{"compound": "SrPd2Sb(100)", "space_group": "No. 62", "system": "t_film = 3.9 Å", "method": "r2SCAN", "electronic density of states near the Fermi level (within about 0.2 eV) [states/eV per atom]": 0.930}
{"compound": "CaPt2GaSn(100)", "space_group": "No. 129", "system": "t_film = 8.5 Å", "method": "PBEsol", "vacuum work function [eV]": 4.00}